crystal	space group	theory	calculated E_g [eV]
Tl2BaSnTe4	I-42m	HSE06 hybrid DFT	0.84